PrAuSn (P6₃mc); HSE06 hybrid DFT; intrinsic Seebeck coefficient at room temperature -22 μV/K; intrinsic Seebeck coefficient at 600 K -20 μV/K; intrinsic Seebeck coefficient at 900 K -16 μV/K
ZrCu₂Zn₃ (P6/mmm); r2SCAN meta-GGA; ħω_ph at 50% of cumulative ρ(77 K) 8.8 meV
CaVF7 (P21/m), holes; HSE06+SOC (remark: The holes are so heavy that they may hop rather than move in bands, which the calculation assumes); thermopower at 600 K for a doping level of 1e+18 cm⁻³ 847 μV/K; thermopower at 600 K for a doping level of 1e+19 cm⁻³ 649 μV/K; thermopower at 600 K for a doping level of 1e+20 cm⁻³ 450 μV/K; thermopower at 600 K for a doping level of 1e+21 cm⁻³ 252 μV/K
BaNiF₄ (Cmc2₁); r²SCAN+U; average on-site force constant of Ba 107 N/m; average on-site force constant of Ni 236 N/m; average on-site force constant of F 94 N/m
Ca₃Ga₂Sn₂SiO₁₂ (I4₁/acd); r2SCAN meta-GGA; phonon free energy at 50 K 72 meV/atom; phonon free energy at 100 K 71 meV/atom; phonon free energy at 200 K 64 meV/atom; phonon free energy at 298 K 50 meV/atom; phonon free energy at 600 K -29 meV/atom; phonon free energy at 1000 K -189 meV/atom
Zn₂GeTe₄ (I4̄2m); HSE06+SOC; relaxation-time-normalized electrical conductivity of the undoped crystal parallel to the a axis at 600 K 0.00077 ×10¹⁸ per Ω m s; relaxation-time-normalized electrical conductivity of the undoped crystal parallel to the a axis at 900 K 0.026 ×10¹⁸ per Ω m s; intrinsic c-axis conductivity normalised by the relaxation time τ at 600 K 0.00068 ×10¹⁸ per Ω m s; intrinsic c-axis conductivity normalised by the relaxation time τ at 900 K 0.022 ×10¹⁸ per Ω m s
Rb₂PtH₄ (P4₂/mnm), holes; HSE06+SOC (remark: The holes are so heavy that they may hop rather than move in bands, which the calculation assumes); thermopower at room temperature for a doping level of 1e+18 cm⁻³ 834 μV/K; thermopower at room temperature for a doping level of 1e+19 cm⁻³ 635 μV/K; thermopower at room temperature for a doping level of 1e+20 cm⁻³ 437 μV/K; thermopower at room temperature for a doping level of 1e+21 cm⁻³ 235 μV/K
Te₃Se₄ (C2/m), holes; r²SCAN+SOC (remark: The undoped crystal's own electrons and holes change the coefficient by 10 μV/K or more up to 10²¹ per cm³ at 300 K, up to 10²¹ at 600 K and up to 10²¹ at 900 K, and the second set's often at heavier doping and lower temperature too. Those values, of which some even have their sign reversed, hang on the overlap, and on giving electrons and holes the same relaxation time. r2SCAN can close a real gap. HSE06 gives these bands no gap); thermopower at 600 K for a doping level of 1e+18 cm⁻³ 4 μV/K; thermopower at 600 K for a doping level of 1e+19 cm⁻³ 4 μV/K; thermopower at 600 K for a doping level of 1e+20 cm⁻³ 2 μV/K; thermopower at 600 K for a doping level of 1e+21 cm⁻³ -3 μV/K
WMo₂Se₂S₄ (P3m1); r²SCAN and r²SCAN+rVV10; ordinary refractive index 3.782; refractive index for light polarized along the c axis 2.284
ordered Mg₀.₂Cd₀.₈O (I4/m), electrons; r²SCAN+SOC (remark: The undoped crystal's own electrons and holes change the coefficient by 10 μV/K or more up to 10¹⁸ per cm³ at 600 K and up to 10¹⁹ at 900 K, and the second set's often at heavier doping and lower temperature too. Those values hang on the gap, and on giving electrons and holes the same relaxation time. r2SCAN usually makes a gap too narrow. HSE06 gives these bands a gap of 1.33 eV); maximum S²σ/τ at room temperature 1.7 ×10¹⁰ W/(m K² s); maximum S²σ/τ at 600 K 4.8 ×10¹⁰ W/(m K² s); maximum S²σ/τ at 900 K 8.6 ×10¹⁰ W/(m K² s)
Mg₂OSe (Pmmn); r2SCAN meta-GGA; Mg a-axis RMS displacement at 298 K 0.092 Å; rms displacement u_rms of Mg along [010] at T = 298 K 0.081 Å; root-mean-square displacement of magnesium along the c axis at 298 K 0.096 Å; O a-axis RMS displacement at 298 K 0.078 Å; rms displacement u_rms of O along [010] at T = 298 K 0.066 Å; root-mean-square displacement of oxygen along the c axis at 298 K 0.078 Å
Rb₂Li₅B₇O₁₄ (Ama2); r2SCAN meta-GGA; largest linear electro-optic coefficient 0.63 pm/V; largest product of the cubed refractive index and the Pockels coefficient 2.44 pm/V; highest n³r normalized by the relative permittivity in the field direction 0.39 pm/V